DFT results

compound & method & work of separation (WoS) [J/m^2] & shortest interatomic distance across the interface [Å] & Φ(FePt) − Φ(YPt$_{3}$) [eV] \\
\hline
P4/mmm FePt(001)/Pm-3m YPt$_{3}$(100) interface & r2SCAN+rVV10 & 4.74 & 2.40 & -0.84 \\